compound, theory, remark, result
MoOI4* dissociation to MoI4* + O* over the hexagonal MoSi2(10-11) surface with Si termination, rev-vdW-DF2, the saddle has no imaginary mode on a rigid slab; further bonds break past the saddle, breaking Mo-O bond distance at the TS 2.96 Å; net Bader charge of the adsorbate at the transition state -2.08 e; change in forward activation energy on including zero-point energy -0.01 eV
H* + MoO(OH)* → H2O* + MoO* on Si-terminated Mo5Si3(110), rev-vdW-DF2, "the saddle is only one stage's, and another may be higher; a lower path, on which other bonds change too, may exist; DFT didn't follow the whole path", "breaking Mo-O bond distance at the TS 2.07 Å; O···H distance in the TS geometry (bond making) 1.54 Å; magnitude of the imaginary vibrational wavenumber at the saddle point, slab kept rigid 1039 cm⁻¹; net Bader charge of the adsorbate at the transition state -0.80 e; change in forward activation energy on including zero-point energy -0.05 eV"
MoO(OH)Br2(a) + H(a) → MoOBr2(a) + H2O(a) step on a β-Mo2N(001) slab with both Mo and N in the terminating layer, rev-vdW-DF2, "the saddle is only one stage's, and another may be higher; DFT didn't follow the whole path", "breaking Mo-O bond distance at the TS 2.20 Å; O···H distance in the TS geometry (bond making) 1.21 Å; magnitude of the imaginary vibrational wavenumber at the saddle point, slab kept rigid 1209 cm⁻¹; net Bader charge of the adsorbate at the transition state -1.09 e; change in forward activation energy on including zero-point energy -0.03 eV"
Mo(C6H6)(CO)* → Mo(C6H6)* + CO* on Mo(110), rev-vdW-DF2, an earlier saddle may be higher, "breaking Mo-O bond distance at the TS 2.97 Å; magnitude of the imaginary vibrational wavenumber at the saddle point, slab kept rigid 67 cm⁻¹; net Bader charge of the adsorbate at the transition state -1.71 e; change in forward activation energy on including zero-point energy -0.01 eV"